DFT results

one Na atom on free-standing monolayer 1H-TaS2 with one S vacancy in the upper face, where it lands from below | rev-vdW-DF2 (remark: the same calculation in r2SCAN+rVV10 missed its lab check) | height relative to the layer mid-plane (negative below) -3.35 angstrom
Ta adatom on free-standing 1L 1H-MoS2 with one top-face S atom exchanged for O, at the transition state for crossing the sheet | r2SCAN+rVV10 | height relative to the layer mid-plane (negative below) -1.20 angstrom | Bader partial charge of tantalum 1.69 e | Hirshfeld moment on Ta 0.01 μB | total magnetization 1 μB | minimum Ta–O distance 2.13 angstrom | minimum Ta–S distance 2.31 angstrom
single Pd atom on S-deficient freestanding monolayer 1H-MoS2, two neighbouring S atoms removed from the top surface, at the transition state for crossing the sheet | r2SCAN+rVV10 | height relative to the layer mid-plane (negative below) 0.09 angstrom | Bader partial charge of palladium -0.14 e | Hirshfeld moment on Pd 0.00 μB | total magnetization 0 μB | minimum Pd–S distance 2.23 angstrom | minimum Pd–Mo distance 2.42 angstrom
one Rh atom on free-standing monolayer 1H-MoS2 with O in place of one S of the upper face, at the transition state for passing through | r2SCAN+rVV10 | height relative to the layer mid-plane (negative below) 0.94 angstrom | Bader partial charge of rhodium 0.09 e | Hirshfeld moment on Rh 0.01 μB | total magnetization 1 μB | minimum Rh–S distance 2.24 angstrom | minimum Rh–Mo distance 2.44 angstrom
Sb adatom on free-standing single-layer 1T-PtSe2 with a V_Pt monovacancy, at the transition state for crossing the sheet | r2SCAN+rVV10 (remark: the highest hop lies on one face, not in the crossing) | height relative to the layer mid-plane (negative below) 3.51 angstrom | Bader partial charge of antimony 0.37 e | Hirshfeld moment on Sb 0.81 μB | total magnetization 1 μB | minimum Sb–Se distance 2.47 angstrom | energy cost of deforming the sheet 0.16 eV
Sb adatom on free-standing 1L 1H-MoS2 with one top-face S atom exchanged for O, at the transition state for crossing the sheet | r2SCAN+rVV10 | height relative to the layer mid-plane (negative below) 0.95 angstrom | Bader partial charge of antimony 0.89 e | Hirshfeld moment on Sb 0.12 μB | total magnetization 1 μB | minimum Sb–S distance 2.32 angstrom | minimum Sb–Mo distance 2.55 angstrom
one Mg atom on free-standing monolayer 1H-MoSe2 with one Se vacancy in the upper face, at the transition state for passing through | r2SCAN+rVV10 | height relative to the layer mid-plane (negative below) -2.64 angstrom | Bader partial charge of magnesium 1.60 e | minimum Mg–Se distance 2.40 angstrom | minimum Mg–Mo distance 2.86 angstrom | energy cost of deforming the sheet 4.58 eV
one Bi atom on free-standing monolayer 1H-WS2 with a vacancy of one W and three of its S neighbours (cut from the upper face), where it lands from above | r2SCAN+rVV10 (remark: this method missed its lab check) | height relative to the layer mid-plane (negative below) 1.91 angstrom
lone magnesium atom on a free-standing one-layer 1H-TaS2 membrane with one missing S atom in the top face, at the site where it settles coming from above | rev-vdW-DF2 (remark: the same calculation in r2SCAN+rVV10 missed its lab check) | height relative to the layer mid-plane (negative below) 2.28 angstrom
single Ta atom on freestanding h-BN monolayer with a 21.8° tilt grain boundary of pentagon-heptagon (5-7) pairs containing N-N bonds, at the transition state for crossing the sheet | r2SCAN+rVV10 | height relative to the layer mid-plane (negative below) 1.71 angstrom | Bader partial charge of tantalum 0.68 e | Hirshfeld moment on Ta 2.37 μB | total magnetization 3 μB | minimum Ta–N distance 2.17 angstrom | minimum Ta–B distance 2.26 angstrom
single Ti atom on S-deficient freestanding monolayer 1H-MoS2, two neighbouring S atoms removed from the top surface, at the transition state for crossing the sheet | r2SCAN+rVV10 | height relative to the layer mid-plane (negative below) 0.33 angstrom | Bader partial charge of titanium 1.36 e | Hirshfeld moment on Ti 0.08 μB | total magnetization 0 μB | minimum Ti–S distance 2.33 angstrom | minimum Ti–Mo distance 2.42 angstrom
1T-PtS2 monolayer, free-standing, with one top-side S point vacancy and one Ag atom, as-landed position, atom supplied from below | r2SCAN+rVV10 (remark: this method missed its lab check) | height relative to the layer mid-plane (negative below) -2.57 angstrom